Computed values

r²SCAN predicts that CrNi14Cu (P4/mmm, #123) has an E_form of 0.03 eV per atom. r²SCAN gives Sm3Os2O10 (P-1) an E_form of -2.50 eV per atom. r²SCAN gives MgSn3 (Pm-3m, #221) an E_form of 0.09 eV per atom. r²SCAN predicts that Sc2HfTaC4 (P2/m, #10) has an E_form of -0.79 eV per atom. r2SCAN+rVV10 predicts that CeInSe2 (R-3m, #166) has an E_form of -1.47 eV per atom. r²SCAN predicts that YSnGe2 (P4/mmm) has an E_form of -0.35 eV per atom. r²SCAN predicts that CoRh5Pt6 (Immm) has an E_form of -0.04 eV per atom. r2SCAN+rVV10 predicts that Tl2SeBr6 (I4/m, #87) has an E_form of -0.56 eV per atom. r²SCAN predicts that BaAcF5 (C2/c) has an E_form of -4.35 eV per atom. r²SCAN gives KAcW2O8 (C2/m) an E_form of -2.78 eV per atom. r2SCAN+rVV10 predicts that Cs2TaI4Br2 (C2/m, #12) has an E_form of -1.28 eV per atom. r2SCAN+rVV10 gives SrHfBi3 (Pbcm) an E_form of -0.53 eV per atom. r²SCAN predicts that Hf3FePt12 (P4/mmm, #123) has an E_form of -0.94 eV per atom. r2SCAN+rVV10 predicts that CsAcSnS4 (P21/m, #11) has an E_form of -1.54 eV per atom. r2SCAN+U predicts that ZnFeO(AsO4) (P212121) has an E_form of -1.56 eV per atom. r2SCAN+rVV10 gives C12H14N2O7S (P-1) an E_form of -0.48 eV per atom.